TaCo₂ (R-3m, no. 166), under +1% of biaxial strain in the (111) plane | r²SCAN | DOS near E_F (about ±0.4 eV): 0.996 states/eV per atom | spin polarization ratio near the Fermi energy: 4.02 % | maximum spin magnetic moment on a single atom: 1.510 Bohr magnetons
TiSn₂Se₆ (P-3m1, no. 164), bismuth substitutional on tin, 1 in 8 | optB88-vdW (remark: doubtful) | net μ_spin per cell: 0.226 Bohr magnetons | maximum spin magnetic moment on a single atom: 0.015 Bohr magnetons
TiVSi₄(110) surface (F222, no. 22), 8.1 Å film | GGA-PBEsol | E_surf: 2.6 J m⁻²
Sn₂GeSeTe₂(11-20) surface (P3m1, no. 156), 8.5 Å film | revTPSS | calculated direct band gap: 0.727 eV
Nb₂Ti₂CN₃ (I4/mmm, no. 139) | MACE-MPA-0 (machine-learned potential) | K_0: 281 GPa
Mo₂S₃Se (Cm, no. 8), two-dimensional (2D) nanosheet, 1 layer | GGA-PBE (remark: doubtful) | CBM depth below vacuum: 4.3 eV
Hf₃TaS₃Se₅, chlorine substitutional on sulfur (site 3 of 3) in a sheet, 11.1% Cl | GGA-PBE (remark: doubtful: the cells may differ in a second way, such as a distortion that only some of them made, so their differences needn't come from the stated change) | DOS near E_F (about ±0.4 eV): 0.254 states/eV per atom
α-Ti₃C₂Si, nitrogen substitutional on carbon, 8.33% N | r²SCAN | DOS near E_F (about ±0.4 eV): 0.308 states/eV per atom
Ge₂Si (Cm, no. 8), manganese substitutional on silicon, 1 in 10 | DFT-LDA | net μ_spin per cell: 3 Bohr magnetons | maximum spin magnetic moment on a single atom: 3.617 Bohr magnetons
HfTaO₄(101) surface (P4/mmm, no. 123), 11.5 Å film | GGA-PBEsol | E_surf: 1.0 J m⁻²
HfTiV₄H₈ (I-4, no. 82) | PET-MAD-S 1.6 (machine-learned potential) | formation energy from the elements: -0.3 eV atom⁻¹
AsI3 (R-3) | PET-OMAD-S+D3(BJ) (machine-learned potential) | formation energy from the elements: -0.6 eV atom⁻¹; vs experiment: formation enthalpy -58.2 kJ/mol (D0_5, trigonal, 298 K)
MgZnO₂ (Cm, no. 8), gallium substitutional on zinc, under -1.5% of biaxial strain in the (10-10) plane ({211} on the underlying cubic axes), 1 in 9 | GGA-PBEsol | lattice parameter along the a axis: 5.719 angstrom | b: 3.186 angstrom | cell parameter along the c axis: 5.538 angstrom | average nearest-neighbor distance at the 4-coordinate dopant site: 1.883 angstrom | relative change in mean atomic volume: 0.520 %
HfSeTe, arsenic substitutional on tellurium in a sheet, 25% As | GGA-PBEsol (remark: doubtful) | DOS near E_F (about ±0.4 eV): 0.274 states/eV per atom
high-temperature LaBO₃(010) surface, 7.7 Å film | GGA-PBE | mean nearest-neighbour distance: 1.570 angstrom | extent of the slab's atomic coordinates along the surface normal: 7.081 angstrom | smallest interatomic separation: 1.363 angstrom
Pt₃Ni₃Ge₂Si (Pm, no. 6) | PET-OMat-S (machine-learned potential) | formation energy from the elements: -0.4 eV atom⁻¹
Cd₂HgS₃ (Cm, no. 8), chlorine substitutional on sulfur (next to 2 Cd and 2 Hg), 1 in 15 | MACE-MPA-0 (machine-learned potential) | energy of substitution: -0.6 eV
In₅P₃Sb₂(11-20) surface (R3m, no. 160), 4.3 Å film | PET-OMAD-S (machine-learned potential) | E_surf: 0.4 J m⁻²
CoAl₆(100) surface (I4/mmm, no. 139), 5.6 Å film | GGA-PBEsol | E_surf: 1.3 J m⁻²
Pb2AlNbO6 (Pm), neutral H interstitial, 30-atom cell | r²SCAN | calculated largest eigenvalue gap in the neighborhood of the Fermi level: 1.575 eV | calculated gap between the highest occupied and lowest unoccupied levels: 0.000 eV
Ge₅SiN₈ (I-4, no. 82), neutral nitrogen-site vacancy (next to 3 Ge), 28-atom cell, from the pure elements | GGA-PBEsol | defect formation enthalpy ΔH_f: 2.5 eV
cubic Mg₂Ge, neutral germanium-site vacancy, 24-atom cell | AM05 | net μ_spin per cell: 0.000 Bohr magnetons | maximum spin magnetic moment on a single atom: 0.000 Bohr magnetons
ScGaAl₂O₆ (R3, no. 146), neutral native aluminum interstitial, 40-atom cell, from the pure elements | SevenNet-l3i5 (machine-learned potential) | defect formation enthalpy ΔH_f: 3.5 eV
Bi, (11-20) thin film, about 9 Å thick, with In for the outermost Bi | GGA-PBEsol | mean nearest-neighbour distance: 3.065 angstrom | thickness between the outermost atoms: 6.387 angstrom | distance from a substituent to the closest unsubstituted atom of the slab: 3.108 angstrom